DFT results

We ran HSE06 on Lu12RuTa3O28 (C2) and found that its computed VBM–CBM gap is 2.69 eV. When CoGa2O4 (Fd-3m) is calculated with r²SCAN, the ΔH$_f$ is -1.84 eV per atom. We ran r2SCAN+U on Ca$_8$NbMo$_{15}$O$_{32}$ (C2/m, No. 12) and found that its ΔH$_f$ is -2.36 eV per atom. When columbite-type CdNb$_2$O$_6$ is calculated with r²SCAN, the ρ is 5.84 g/cm³, the ΔE vs. competing phases is -46 meV atom⁻¹ and the cohesive energy is 6.05 eV per atom. In the lab, CdNb2O6 (Pbcn) shows a density of 5.93 g/cm³ (single crystal, 290 K). When SrMnSbF (P4/nmm, No. 129) (elements: Mn and Sr) is calculated with r²SCAN, the energy cost of the most favourable interchange of one manganese atom and one strontium atom is 5.26 eV. We ran r2SCAN+rVV10 on the (010) surface of Cu2MgGeTe3S (Cm) (against: water) and found that its IE (semilocal DFT) is 5.28 eV and its E$_{vac}$ − E$_{CBM}$ (semilocal DFT) is 4.64 eV. When EuLu$_2$O$_4$ (Pnma, No. 62) is calculated with r²SCAN, the minimum swap energy ΔE$_{swap}$ over pairs of unlike atoms is 1.64 eV. We ran r²SCAN on Chevrel-phase Mo$_3$Te$_4$ and found that its elongation of the equilibrium crystal habit is 1, its equilibrium crystal shape (ECS) flatness is 1.06, its average surface energy of the equilibrium crystal shape is 0.28 J/m^2 and its E$_{form}$ (5 nm NP) is -0.235 eV per atom. We ran DD-r2SCANH with spin-orbit coupling on RbYS$_2$ (R-3m, No. 166) and found that its difference between the lowest direct and fundamental band gaps (E$_{dir}$ − E$_g$) in DD-r2SCANH is 0.74 eV. We ran r²SCAN on the (110) facet of L12 MgAg$_3$ and found that its E$_{surf}$ is 1.09 J/m^2. When ZrNi$_4$As$_2$ (P4$_2$/mnm, No. 136) is calculated with r2SCAN+rVV10 (remark: the magnetic order is undecided), the total magnetic moment per atom is 0.08 Bohr magnetons per atom. We ran HSE06 on Y$_3$Ru(PO$_4$)$_4$ (P1, No. 1) and found that its computed VBM–CBM gap is 3.00 eV. We ran RPBE on the (100) facet of Hf$_2$Zr$_2$O (P4/mmm, No. 123) and found that its E$_{ads}$(H) from RPBE is -0.73 eV. We ran r2SCAN+rVV10 on CaZrGeO$_5$ (P-1, No. 2) and found that its ρ is 4.48 g/cm³, its ΔE vs. competing phases is 23 meV atom⁻¹ and its cohesive energy is 6.34 eV per atom. When HgGa$_2$Te$_4$ (I-42m, No. 121) is calculated with r2SCAN+rVV10, the volume is 31.7 Å³ per atom. We ran r²SCAN on the (20-21) facet of NdPt$_3$Ga$_2$ (P6/mmm, No. 191) and found that its E$_{surf}$ is 1.31 J/m^2. We ran r²SCAN on the (001) facet of Nb$_4$CuSi (P4/mcc, No. 124) and found that its E$_{surf}$ is 2.55 J/m^2. When CaMg$_8$Hg$_3$Zn$_4$S$_{16}$ (I-4m2, No. 119) is calculated with r2SCANh, the computed VBM–CBM gap is 2.96 eV. We ran G0W0 with spin-orbit coupling on Zn$_7$PbSi$_8$Sb$_4$As$_{12}$ (P1, No. 1) and found that its computed VBM–CBM gap is 0.54 eV. We ran r²SCAN on $\mathrm{C_{i}}$ in Sr$_2$Pt$_7$Ga$_{12}$ (P-6, No. 174) and found that its binding energy of a single interstitial C atom is -2.27 eV, its volume change on inserting one C atom is 10.8 Å³ and its change in total cell magnetisation on addition of one carbon atom is 0.00 μ_B. We ran G0W0@r2SCAN on double perovskite Ca$_3$TeO$_6$ and found that its computed fundamental band gap from G₀W₀ is 6.33 eV. When Pt$_7$Sn$_8$OsS$_8$ (P1, No. 1) is calculated with r²SCAN, the total magnetic moment per atom is 0.00 Bohr magnetons per atom. When Sc$_6$Sb$_5$Te (C2/m, No. 12) is calculated with r2SCAN+rVV10, the ρ is 5.54 g/cm³, the ΔE vs. competing phases is -3 meV atom⁻¹, the cohesive energy is 4.67 eV per atom and the electronic density of states at the Fermi level N(E$_F$) is 0.23 per eV per atom. When SbTe$_2$ (P-3m1, No. 164) is calculated with rev-vdW-DF2, the volume is 31.9 Å³ per atom.